Calculated properties

At the ωB97X-D3(BJ) level, gaseous SiMe2(NMe2)2 (name: bis(dimethylamino)dimethylsilane) shows a zero point energy (ZPE) of 6.557 eV.